Computed values

YCoSn [No. 62] by DFT (PBE) => formation energy per atom -0.50 eV atom⁻¹
AgGaSeS [No. 14] by DFT (PBE) => formation energy per atom -0.44 eV atom⁻¹